Simulation summary

DFT (r2SCAN) predicts that La₂Zn₁₅Al₂ (R3̄m) has a mean Bader basin volume V_Bader of La of 22.2 Å³, a mean Bader basin volume V_Bader of Zn of 15.8 Å³ and a mean Bader basin volume V_Bader of Al of 14.8 Å³.